Simulation summary

- K3TbSi3O8(OH)2 in Pnma: DFT-HSE06 (remark: 4f levels left out) theoretical band gap E_g 6.50 eV
- tetragonal HgCdS2 in I-42d, no. 122: DFT-HSE06 theoretical band gap E_g 1.25 eV
- Rb2K(CO3)2 in C2/m: DFT-HSE06 theoretical band gap E_g 0.11 eV
- trigonal LaTiNbO6 in P-31c, no. 163: DFT-HSE06 theoretical band gap E_g 5.05 eV
- orthorhombic Y2Pt4Al3 in Cmce, no. 64: DFT-r2SCAN theoretical band gap E_g 0.00 eV
- tetragonal KAgCoBr4 in I-4, no. 82: DFT-HSE06 theoretical band gap E_g 3.40 eV
- orthorhombic Ac3NpO7 in Cmcm, no. 63: DFT-HSE06 theoretical band gap E_g 3.11 eV
- monoclinic Y6C2PSe3 in C2/m, no. 12: DFT-r2SCAN theoretical band gap E_g 0.00 eV
- Tl4MgU3Te8 in R-3m: r2SCAN+rVV10 theoretical band gap E_g 0.00 eV
- tetragonal Ca2RhCu3Ga4 in P-4m2, no. 115: DFT-r2SCAN theoretical band gap E_g 0.00 eV
- tetragonal Pd6AgAu in P4/mmm, no. 123: DFT-HSE06 theoretical band gap E_g 0.00 eV
- rhombohedral La3Rh8Au in R-3m, no. 166: DFT-r2SCAN theoretical band gap E_g 0.00 eV
- ScMo4 in I4/m: DFT-r2SCAN theoretical band gap E_g 0.00 eV
- RbTbCdBr6 in P-31c: DFT-HSE06 (remark: 4f levels left out) theoretical band gap E_g 4.66 eV
- tetragonal Au2PdSn in P4/mmm, no. 123: DFT-HSE06 theoretical band gap E_g 0.00 eV
- triclinic Tl2MoI4Cl2 in P-1, no. 2: DFT-HSE06 theoretical band gap E_g 0.61 eV
- monoclinic Y6Bi2AsTe3 in C2/m, no. 12: r2SCAN+rVV10 theoretical band gap E_g 0.00 eV
- trigonal RbKSn2As2 in P3m1, no. 156: r2SCAN+rVV10 theoretical band gap E_g 0.66 eV
- tetragonal CsZn4As2P in P4/mmm, no. 123: DFT-HSE06 theoretical band gap E_g 0.50 eV
- monoclinic Ti2(PO4)2(SeO4) in Cc, no. 9: DFT-r2SCAN theoretical band gap E_g 3.10 eV
- Mn3(SeO3)3·H2O in P-1: r2SCAN+U theoretical band gap E_g 2.99 eV
- orthorhombic Ba3Pt2Au3 in Cmcm, no. 63: DFT-r2SCAN theoretical band gap E_g 0.00 eV
- vacancy-ordered double perovskite Rb2RuCl6: DFT-HSE06 theoretical band gap E_g 1.69 eV
- tetragonal ZrMnAs2 in P4/nmm, no. 129: DFT-HSE06 theoretical band gap E_g 0.00 eV
- rhombohedral (S8)3(AsI3) in R3m, no. 160: DFT-HSE06 theoretical band gap E_g 2.87 eV; vs experiment: band gap 2.31 eV
- rhombohedral TiRuF6 in R-3, no. 148: DFT-HSE06 theoretical band gap E_g 1.96 eV
- monoclinic Na3UI2Cl6 in C2/m, no. 12: DFT-HSE06 theoretical band gap E_g 1.71 eV
- cubic K4ScNp3O12 in Im-3m, no. 229: DFT-HSE06 theoretical band gap E_g 2.48 eV
- tetragonal CeNi2Si2 in I4/mmm, no. 139: DFT-HSE06 theoretical band gap E_g 0.00 eV; vs experiment: band gap 0 eV (a metal, no gap)
- monoclinic Ba5Nb2O9(O2) in C2/c, no. 15: DFT-HSE06 theoretical band gap E_g 4.23 eV
- triclinic C18H18O2 in P-1, no. 2: DFT-HSE06 theoretical band gap E_g 4.43 eV
- Hf2Mn3Fe in R-3m: DFT-r2SCAN theoretical band gap E_g 0.00 eV